r2SCAN+D4 run on 1T-ZrTe2 in P-3m1 finished: elongation ratio of the Wulff shape = 1, flatness of the equilibrium crystal habit = 3.8, percentage area of the main crystallographic form in the equilibrium habit = 60 %, ⟨γ⟩_Wulff = 0.28 J/m², formation energy of a 5 nm nanoparticle = -0.970 eV atom⁻¹, Wulff shape sphericity Ψ = 0.71
r²SCAN run on poitevinite (CuSO₄·H₂O) finished: bulk modulus B0 = 47 GPa
r²SCAN run on Mg₂₅Te₂S₂₃(001) slab in Immm (remark: perhaps lowered by a distortion) finished: γ_surf = 0.5 J/m²
r2SCANh run on NiHf(BO3)2 in R-3 (remark: the magnetic order is undecided) finished: total magnetic moment per atom = 0.0 μB/atom
r²SCAN run on Zr₃In(110) slab in Pm3̄n finished: γ_surf = 1.8 J/m²
HSE06+D3 run on B₂SeS in P2/m finished: total magnetic moment per atom = 0.0 μB/atom
r²SCAN run on Hf₃CO₄ in R3̄m finished: V/N = 11 Å^3/atom
r²SCAN run on KNi₂Si₂ in I4/mmm finished: V/N = 19 Å^3/atom
HSE run on Sc₂CI₂ in P3̄c1 finished: calculated Eg (direct) = 1.24 eV
r2SCAN+rVV10 run on Be₂InPN₄(101) slab in I4̄2m finished: γ_surf = 2.4 J/m²
r²SCAN run on NaPt3Cu22 in P4/nmm finished: total magnetic moment per atom = 0.0 μB/atom
r2SCAN+rVV10 run on Sb₃AsS₆ in Pmc2₁ finished: total magnetic moment per atom = 0.0 μB/atom